{"formula": "bixbyite Y2O3", "case": "N_O, charge state -1, C1 symmetry", "xc": "RPBE at r²SCAN's lattice", "mean distance from N to 4 Y neighbours (for the defect's N) [Å]": 2.235}